Relaxed structures from a DFT study of cleavage through a sheet of interstitial Ni in the (10-10) plane of AlN (P63mc); wurtzite structure, 1.62 Ni per nm² or 1 per 4 primitive cells of the plane, neutral cell, cut between atomic planes 1.79 Å apart, with Al and N outermost on both sides

They can include metastable forms, forms that only their symmetry keeps from distorting, and reference structures, such as a clean host or a free molecule. Many lattices were held, and may come from another functional. Learned potentials proposed many of the starting structures, and made any amorphous part.

A slab (32 Al, 32 N and 1 Ni atoms), relaxed in r2SCAN with the first 16 atoms held:
65
Lattice="6.2097 -4.9754 0 6.2097 4.9754 0 0 0 21.5" pbc="T T F"
N 6.209 -4.375 9.835
Al 3.105 -2.476 9.835
Al 6.209 -2.476 9.835
Al 9.314 -2.476 9.835
N 3.105 0.6 9.835
N 6.209 0.6 9.835
N 9.314 0.6 9.835
Al 6.209 2.499 9.835
Al 6.209 -4.964 11.628
N 3.105 -1.887 11.628
N 6.209 -1.887 11.628
N 9.314 -1.887 11.628
Al 3.105 0.011 11.628
Al 6.209 0.011 11.628
Al 9.314 0.011 11.628
N 6.209 3.088 11.628
N 3.104 -2.384 6.313
N 6.21 -2.383 6.313
N 9.314 -2.383 6.313
N 6.21 2.592 6.313
Al 6.209 -4.111 6.568
Al 3.104 0.864 6.568
Al 6.21 0.864 6.569
Al 9.314 0.864 6.569
Al 4.657 -1.792 7.029
Al 7.762 -1.792 7.03
Al 4.657 3.183 7.029
Al 7.762 3.183 7.03
N 1.552 0.1 7.105
N 4.657 0.1 7.104
N 7.762 0.1 7.106
N 10.867 0.1 7.104
N 4.657 -1.899 8.985
N 7.762 -1.899 8.987
Al 1.552 -0.028 9.019
Al 4.657 -0.029 9.018
Al 7.762 -0.03 9.02
Al 10.867 -0.029 9.018
N 4.657 3.076 8.985
N 7.762 3.077 8.989
Al 4.671 -2.486 12.509
Al 7.762 -2.473 12.476
N 1.552 0.604 12.48
N 4.646 0.593 12.532
N 7.762 0.603 12.49
N 10.878 0.593 12.532
Al 4.643 2.489 12.509
Al 7.762 2.472 12.465
N 7.762 -1.827 14.233
Al 1.552 0 14.265
N 7.762 3.095 14.297
N 4.68 -1.87 14.359
Al 4.661 0.033 14.417
Al 7.762 0.045 14.365
Al 10.863 0.033 14.417
N 4.634 3.106 14.359
Al 6.201 2.371 14.96
Al 9.322 2.371 14.96
Al 6.277 -2.536 15.084
Al 9.247 -2.536 15.084
N 6.246 -4.369 15.172
N 3.068 0.606 15.172
N 6.215 0.622 15.158
N 9.309 0.622 15.158
Ni 1.552 1.039 16.399

A slab (32 Al, 32 N and 1 Ni atoms), relaxed in r2SCAN with the first 16 atoms held:
65
Lattice="6.2097 -4.9754 0 6.2097 4.9754 0 0 0 21.5" pbc="T T F"
N 6.21 -4.375 9.835
Al 3.105 -2.476 9.835
Al 6.21 -2.476 9.835
Al 9.315 -2.476 9.835
N 3.105 0.6 9.835
N 6.21 0.6 9.835
N 9.315 0.6 9.835
Al 6.21 2.499 9.835
Al 6.21 -4.964 11.628
N 3.105 -1.887 11.628
N 6.21 -1.887 11.628
N 9.315 -1.887 11.628
Al 3.105 0.011 11.628
Al 6.21 0.011 11.628
Al 9.315 0.011 11.628
N 6.21 3.088 11.628
N 3.104 -2.38 6.311
N 6.209 -2.38 6.311
N 9.314 -2.38 6.311
N 6.209 2.595 6.311
Al 6.209 -4.108 6.571
Al 3.104 0.868 6.57
Al 6.209 0.867 6.571
Al 9.314 0.867 6.571
Al 4.657 -1.79 7.029
Al 7.762 -1.79 7.029
Al 4.657 3.186 7.029
Al 7.762 3.185 7.029
N 1.552 0.102 7.105
N 4.657 0.102 7.105
N 7.762 0.102 7.105
N 10.867 0.102 7.105
N 4.657 -1.898 8.987
N 7.762 -1.899 8.986
Al 1.552 -0.028 9.018
Al 4.657 -0.028 9.019
Al 7.763 -0.029 9.02
Al 10.867 -0.029 9.02
N 4.657 3.077 8.986
N 7.762 3.078 8.987
Al 4.661 -2.492 12.48
Al 7.771 -2.485 12.495
N 1.559 0.594 12.514
N 4.651 0.594 12.513
N 7.761 0.6 12.498
N 10.869 0.599 12.498
Al 4.648 2.49 12.494
Al 7.758 2.484 12.48
N 4.662 -1.867 14.325
N 7.765 -1.859 14.303
N 4.657 3.117 14.301
N 7.758 3.109 14.326
Al 1.523 0.029 14.369
Al 4.69 0.029 14.367
Al 7.76 0.032 14.371
Al 10.871 0.032 14.372
Al 9.315 2.356 14.942
Al 6.23 -2.599 14.966
Al 6.191 2.376 14.968
N 6.205 -4.353 15.148
Al 9.316 -2.469 15.129
N 3.107 0.612 15.142
N 6.217 0.622 15.148
N 9.315 0.607 15.137
Ni 3.123 1.083 16.871

A slab (32 Al, 32 N and 1 Ni atoms), relaxed in r2SCAN with the first 16 atoms held:
65
Lattice="6.2097 -4.9754 0 6.2097 4.9754 0 0 0 21.5" pbc="T T F"
N 6.21 -4.375 9.835
Al 3.105 -2.476 9.835
Al 6.21 -2.476 9.835
Al 9.314 -2.476 9.835
N 3.105 0.6 9.835
N 6.21 0.6 9.835
N 9.314 0.6 9.835
Al 6.21 2.499 9.835
Al 6.21 -4.964 11.628
N 3.105 -1.887 11.628
N 6.21 -1.887 11.628
N 9.314 -1.887 11.628
Al 3.105 0.011 11.628
Al 6.21 0.011 11.628
Al 9.314 0.011 11.628
N 6.21 3.088 11.628
N 3.105 -2.382 6.316
N 6.21 -2.382 6.316
N 9.314 -2.382 6.316
N 6.21 2.593 6.315
Al 6.21 -4.11 6.572
Al 3.105 0.865 6.573
Al 6.21 0.865 6.574
Al 9.315 0.865 6.573
Al 4.657 -1.79 7.032
Al 7.762 -1.79 7.032
Al 4.657 3.185 7.031
Al 7.762 3.185 7.031
N 1.552 0.101 7.106
N 4.657 0.101 7.108
N 7.762 0.101 7.108
N 10.867 0.101 7.106
N 4.657 -1.897 8.991
N 7.762 -1.897 8.991
Al 1.553 -0.027 9.02
Al 4.658 -0.026 9.022
Al 7.761 -0.026 9.022
Al 10.867 -0.027 9.02
N 4.657 3.078 8.989
N 7.762 3.078 8.989
Al 4.655 -2.505 12.447
Al 7.764 -2.505 12.447
N 1.547 0.592 12.481
N 4.656 0.592 12.467
N 7.763 0.592 12.467
N 10.873 0.592 12.481
Al 4.665 2.471 12.454
Al 7.754 2.471 12.454
N 4.663 2.591 14.348
N 7.756 2.591 14.348
N 4.653 -2.389 14.366
N 7.766 -2.389 14.366
Al 1.582 0.694 14.417
Al 4.655 0.702 14.422
Al 7.764 0.702 14.422
Al 10.837 0.694 14.417
Al 3.09 -1.633 14.913
Al 6.21 -1.616 14.886
Al 9.329 -1.633 14.913
N 6.21 0.113 15.138
Al 6.21 3.223 15.121
N 6.21 -4.86 15.151
N 3.113 0.1 15.151
N 9.306 0.1 15.151
Ni 6.21 4.623 16.886

A slab (32 Al, 32 N and 1 Ni atoms), relaxed in r2SCAN with the first 16 atoms held:
65
Lattice="6.2097 -4.9754 0 6.2097 4.9754 0 0 0 21.5" pbc="T T F"
N 6.209 -4.375 9.835
Al 3.105 -2.476 9.835
Al 6.209 -2.476 9.835
Al 9.314 -2.476 9.835
N 3.105 0.6 9.835
N 6.209 0.6 9.835
N 9.314 0.6 9.835
Al 6.209 2.499 9.835
Al 6.209 -4.964 11.628
N 3.105 -1.887 11.628
N 6.209 -1.887 11.628
N 9.314 -1.887 11.628
Al 3.105 0.011 11.628
Al 6.209 0.011 11.628
Al 9.314 0.011 11.628
N 6.209 3.088 11.628
N 3.105 -2.379 6.309
N 6.209 -2.379 6.31
N 9.314 -2.378 6.31
N 6.209 2.597 6.31
Al 6.209 -4.106 6.57
Al 3.105 0.869 6.569
Al 6.209 0.869 6.57
Al 9.314 0.869 6.571
Al 4.657 -1.788 7.028
Al 7.762 -1.788 7.028
Al 4.657 3.187 7.028
Al 7.762 3.187 7.028
N 1.552 0.104 7.105
N 4.657 0.104 7.105
N 7.762 0.104 7.106
N 10.867 0.104 7.106
N 4.657 -1.898 8.984
N 7.762 -1.898 8.985
Al 1.552 -0.029 9.018
Al 4.657 -0.029 9.018
Al 7.762 -0.028 9.02
Al 10.866 -0.028 9.02
N 4.657 3.077 8.985
N 7.761 3.077 8.984
Al 4.646 -2.505 12.488
Al 7.761 -2.475 12.483
N 1.561 0.609 12.518
N 4.648 0.609 12.518
N 7.761 0.582 12.505
N 10.867 0.582 12.505
Al 4.658 2.5 12.483
Al 7.772 2.47 12.488
N 4.669 -1.871 14.274
N 7.776 -1.864 14.338
N 4.643 3.111 14.338
N 7.749 3.104 14.274
Al 1.501 -0.001 14.359
Al 4.708 -0.001 14.359
Al 7.788 0.068 14.401
Al 10.84 0.068 14.401
Al 6.199 -2.595 14.947
Al 6.22 2.381 14.947
Al 3.105 2.388 14.985
N 6.205 -4.347 15.153
Al 3.105 -2.476 15.169
N 3.105 0.585 15.201
N 6.214 0.629 15.153
N 9.314 0.688 15.162
Ni 3.105 -0.521 16.637

A periodic cell of the crystal with a sheet of the guest (32 Al, 32 N and 1 Ni atoms), relaxed in r2SCAN with its height free:
65
Lattice="6.2097 -4.9754 0 6.2097 4.9754 0 0 0 10.8672" pbc="T T T"
Al 6.281 -4.062 0.753
N 6.21 -2.067 0.856
N 3.068 -1.895 0.894
N 9.312 -1.898 0.866
Al 3.047 -0.009 0.885
Al 9.403 -0.011 0.895
Al 6.227 0.38 0.894
N 6.215 2.438 0.898
Ni 5.835 4.08 1.706
N 4.593 0.443 1.845
N 1.618 0.737 1.829
Al 4.524 2.325 1.83
Al 7.809 2.403 1.844
Al 4.614 -2.35 1.854
Al 7.808 -2.322 1.86
N 7.853 0.479 1.854
N 10.878 0.7 1.853
Al 1.514 0.011 3.579
Al 10.872 0.011 3.645
N 4.62 3.038 3.635
N 7.772 3.064 3.623
N 4.654 -1.885 3.665
N 7.75 -1.875 3.671
Al 4.637 -0.005 3.665
Al 7.773 0.005 3.663
N 3.072 0.585 4.529
N 6.205 0.6 4.534
N 9.323 0.6 4.547
Al 6.2 2.497 4.526
N 6.207 -4.371 4.553
Al 3.102 -2.48 4.55
Al 6.203 -2.48 4.555
Al 9.293 -2.498 4.556
Al 6.211 -4.956 6.338
N 3.098 -1.881 6.334
N 6.205 -1.878 6.35
N 9.314 -1.88 6.334
Al 3.096 0.015 6.321
Al 6.208 0.026 6.342
Al 9.317 0.017 6.336
N 6.208 3.096 6.326
Al 4.641 -2.474 7.23
Al 7.77 -2.472 7.226
N 1.561 0.605 7.228
N 4.645 0.622 7.222
N 7.768 0.624 7.229
N 10.861 0.603 7.236
Al 4.657 2.519 7.234
Al 7.757 2.519 7.236
N 4.6 -1.846 9.007
N 7.817 -1.841 8.998
Al 1.549 0.038 9.025
Al 4.624 0.031 9.011
Al 7.805 0.034 9.018
Al 10.889 0.038 9.042
N 4.674 3.103 9.044
N 7.746 3.104 9.047
N 6.228 -4.201 9.795
Al 6.211 -2.285 9.817
Al 9.322 -2.463 9.943
N 6.214 0.518 9.874
Al 6.208 2.456 9.919
Al 3.09 -2.464 9.957
N 3.096 0.611 9.956
N 9.338 0.615 9.966

A periodic cell of the crystal with a sheet of the guest (32 Al, 32 N and 1 Ni atoms), relaxed in r2SCAN with its height free:
65
Lattice="6.2097 -4.9754 0 6.2097 4.9754 0 0 0 10.8464" pbc="T T T"
Al 6.203 -4.971 0.902
N 3.093 -1.892 0.897
N 6.124 -1.912 0.943
N 9.402 -1.912 0.943
Al 3.113 0.004 0.902
Al 6.2 0.035 0.906
Al 9.326 0.035 0.906
N 6.223 3.083 0.897
Al 4.625 -2.485 1.826
N 1.553 0.555 1.826
N 4.655 0.597 1.819
N 7.763 0.625 1.835
N 10.87 0.597 1.819
Al 4.691 2.49 1.826
Al 7.763 2.511 1.815
Al 7.763 -2.554 1.911
N 4.642 -1.898 3.62
N 7.763 -1.895 3.643
Al 1.553 -0.015 3.629
Al 4.657 -0.001 3.613
Al 7.763 0.009 3.614
Al 10.868 -0.001 3.613
N 4.674 3.077 3.62
N 7.763 3.074 3.621
N 6.21 -4.385 4.517
Al 6.195 -2.486 4.516
N 3.106 0.59 4.517
N 6.208 0.585 4.519
N 9.317 0.585 4.519
Al 3.12 2.489 4.516
Al 6.216 2.483 4.521
Al 9.31 2.483 4.521
N 3.102 -1.899 6.312
N 6.202 -1.901 6.302
N 9.324 -1.901 6.302
Al 3.108 -0.003 6.313
Al 6.212 -0.002 6.314
Al 9.314 -0.002 6.314
N 6.214 3.076 6.312
Al 6.208 4.973 6.313
Al 4.651 -2.491 7.203
Al 7.763 -2.497 7.181
N 1.553 0.579 7.212
N 4.659 0.585 7.218
N 7.763 0.601 7.211
N 10.867 0.585 7.218
Al 4.664 2.484 7.203
Al 7.763 2.497 7.22
N 7.763 -1.916 8.922
N 4.632 -1.899 8.995
Al 1.553 0.001 9.015
Al 4.675 -0.01 9.013
Al 7.763 0.035 9.009
Al 10.851 -0.01 9.013
N 4.684 3.077 8.995
N 7.763 3.082 9.019
N 6.196 -4.43 9.927
Al 6.113 -2.566 9.875
Al 3.095 -2.462 9.937
N 3.12 0.546 9.927
N 6.191 0.626 9.927
N 9.334 0.626 9.927
Al 3.203 2.409 9.875
Al 6.221 2.513 9.937
Ni 7.763 -1.534 10.827
